Simulation summary

WC predicts that an isolated sheet of Mo2ReSe6 (Cm, #8) (2 ML) has a calculated band gap Eg of 0.00 eV.